ZrW3Si2 (Fmm2) by r2SCAN => formation energy -0.25 eV atom⁻¹
Sc5RuPd4 (P4/mmm, tetragonal) by SevenNet-l3i5 (machine-learned potential) => formation energy -0.89 eV atom⁻¹
La4Pd3Rh (P-1, triclinic), P1-type order, 50% pairs of dissimilar atoms by mBEEF (remark: doubtful: it includes the strain energy of another functional's geometry) => formation energy -0.91 eV atom⁻¹
Mg2Hg2SSe3 (P3m1, trigonal) by r2SCAN => formation energy -0.85 eV atom⁻¹
Rb2Hg3Pb2S8 (P-1) by MS0 (remark: doubtful: it includes the strain energy of another functional's geometry) => formation energy -0.42 eV atom⁻¹
Ta3Ti3Ir2 (R32, rhombohedral) by r2SCAN+rVV10 => formation energy -0.59 eV atom⁻¹
MgCd2SeTe2 (Immm) by SevenNet-0 (machine-learned potential) => formation energy -0.56 eV atom⁻¹
TiTa5Al2 (P-4m2, tetragonal) by r2SCAN => formation energy -0.16 eV atom⁻¹
Sn4As3P (Pm-3m, cubic) by HSE06 (remark: doubtful: it includes the strain energy of another functional's geometry) => formation energy -0.01 eV atom⁻¹
Hg6S3Se2Te (R3m, rhombohedral) by PBEsol+D3(BJ) (remark: doubtful: it includes the strain energy of another functional's geometry) => formation energy -0.22 eV atom⁻¹
SnGeS3 (P21/c, monoclinic) by rev-vdW-DF2 => formation energy -0.50 eV atom⁻¹
SiSSe (Ima2, orthorhombic) by rVV10 => formation energy -0.54 eV atom⁻¹